Computed values

| Formula | System | Method | Remark | Result |
|---|---|---|---|---|
| reaction Ru(Me-amd)2(CO)2* → Ru(Me-amd)(CO)2* + Me-amd* on Ru(10-15) precovered with 10.6 B per nm² | 1.69 nm² cell, Me-amd: N,N'-dimethylacetamidinate | harmonic transition-state theory on optB88-vdW//rev-vdW-DF2 | the same calculation in rev-vdW-DF2 missed its lab check on clean surfaces' barriers; the surface itself rearranges; the search may have missed a lower arrangement of the layer; only an estimate, as no saddle converged; may be too fast, as any rise to the separated fragments isn't counted | log10 γ at 300 °C, γ = reaction probability per gas-surface collision 0.0 |
| reaction HCOOH* → HCO* + OH* on Rh(111) precovered with 1.3 hfac per nm² | 1.57 nm² cell, hfac: hexafluoroacetylacetonate | harmonic transition-state theory on r2SCAN+rVV10//rev-vdW-DF2 | the same calculation in rev-vdW-DF2 missed its lab check on clean surfaces' barriers; the barrier may be too high, as the path starts above the reactants' lowest state; any barrier to entering the layer is left out; the slab's lower magnetic state isn't used | common logarithm of the reaction probability per surface collision from the gas phase at 300 °C, layer blocking not included -0.1 |